Q: What does hybrid DFT (HSE06) give for the (110) surface of Rb2CoO3 (space group Cmce) (7.8 Å film) (remark: not the ground state; doubtful: the cells may be in different spin or electronic states, so their differences needn't come from the stated change)?
A: The EA is 2.97 eV.

Q: What does DFT (LDA) give for the Ba2SrS3 (010) surface (space group Immm, #71) (9.3 Å film)?
A: The EA is 2.48 eV.